The recoil ejection of F from the surface of rearranged form of fluorinated β-Ga2O3(010), with terminal F and bridging F (outermost F held by 1 F-Ga bond to the surface, knocked at 25° to the outward normal with a random open azimuth, 6.078 eV recoil, single trajectory, 1.37 nm² slab cell, 0 K) was studied in r2SCAN molecular dynamics, where its upward displacement of the F atom at 8.54 fs equals 0.56 Å, its upward displacement of the F atom at 17.94 fs equals 1.00 Å, its upward displacement of the F atom at 35.38 fs equals 1.55 Å and its upward displacement of the F atom at 58.34 fs equals 2.05 Å.
Within r2SCAN molecular dynamics, the recoil ejection of F from the surface of fluorinated rutile GeO2(110), with 5.6 terminal F and 5.6 bridging F per nm² (one trajectory with 5.418 eV imparted along the outward normal to the topmost atom, F, held to the surface by 1 F-Ge bond, 1.07 nm² surface cell at 0 K) is found to have an upward displacement of the F atom at 7.73 fs of 0.53 Å, an upward displacement of the F atom at 17.91 fs of 1.06 Å, an upward displacement of the F atom at 32.6 fs of 1.58 Å, an upward displacement of the F atom at 50.59 fs of 2.05 Å and an upward displacement of the F atom at 74.58 fs of 2.56 Å.
The recoil ejection of F from the surface of α-Al2O3(0001) slab with O exchanged for 2 F at a density of 0.7 per nm², starting from the clean surface (one trajectory with 14.97 eV imparted along the outward normal to F lying 2.33 Å below the uppermost atom and held to the surface by 3 F-Al bonds, 1.37 nm² surface cell at 0 K) was studied in r2SCAN molecular dynamics, where its upward displacement of the F atom at 43.19 fs equals 3.55 Å and its upward displacement of the F atom at 52.34 fs equals 4.03 Å.